According to r²SCAN+rVV10, InSnBr3 in R3c, rhombohedral has a net moment of 0.00 μB/atom.